DFT results

tantalum carbide [Fm-3m, no. 225], Ni in an interstitial position (Ni_i) by DFT-r2SCAN => QTAIM atomic charge q(Ni) 0.02 e, Ni magnetic moment 0.0 Bohr magnetons, Ω_rel 14.9 Å^3, closest Ni-C contact 1.95 Å, closest Ni-Ta contact 2.27 Å